PdPtGe (No. 129) by SCAN -> average DOS within approximately ±0.2 eV of the Fermi level 0.152 states/eV per atom